First-principles data

* Rh-Pd-Sn compound RhPd2Sn (P4/mmm): HSE06 hybrid DFT lowest optical phonon at the zone centre (negative if imaginary) 113.5 cm⁻¹
* Ba2LiO2Br (R-3m), lattice fixed to that of Sr2LiO2Br: r2SCAN+D4 lowest optical phonon at the zone centre (negative if imaginary) 44.31 cm⁻¹, mean electronic relative permittivity 3.423, long-wavelength refractive index (mean over directions) 1.850, birefringence (extraordinary less ordinary index) -0.146
* Co3ZnC (Pm-3m): DFT (PBEsol) lowest optical phonon at the zone centre (negative if imaginary) 165.8 cm⁻¹
* ScCuO2 (P-421m): GAM lowest optical phonon at the zone centre (negative if imaginary) -95.92 cm⁻¹
* Ba-Pt compound BaPt (P63/mmc): DFT (PBEsol) lowest optical phonon at the zone centre (negative if imaginary) 54.88 cm⁻¹
* Tl2GeClBr3 (Immm): MACE-MPA-0 (machine-learned potential) lowest optical phonon at the zone centre (negative if imaginary) -118.0 cm⁻¹
* La-Al-Sn compound LaAlSn (P-6m2): HSE06 hybrid DFT lowest optical phonon at the zone centre (negative if imaginary) -63.49 cm⁻¹
* BaSrIn4O8 (P-31m): MACE-MPA-0 (machine-learned potential) lowest optical phonon at the zone centre (negative if imaginary) -150.2 cm⁻¹
* FrLi3S2 (P-3m1): r2SCAN meta-GGA lowest optical phonon at the zone centre (negative if imaginary) -37.33 cm⁻¹, mean electronic relative permittivity 2.778, long-wavelength refractive index (mean over directions) 1.667, birefringence (extraordinary less ordinary index) -0.047
* CdCN2 (cadmium cyanamide) (I-42d), biaxial ε∥ = -1.5%, (100) plane: PET-OMAD-S+D3(BJ) (machine-learned potential) lowest optical phonon at the zone centre (negative if imaginary) 17.82 cm⁻¹
* Ga5PAsSb3 (R3m): r2SCAN meta-GGA lowest optical phonon at the zone centre (negative if imaginary) 37.69 cm⁻¹
* Be4Se3O (P-43m): DFT (PBEsol) lowest optical phonon at the zone centre (negative if imaginary) 143.8 cm⁻¹, mean electronic relative permittivity 6.194, long-wavelength refractive index (mean over directions) 2.489, birefringence (extraordinary less ordinary index) 0.000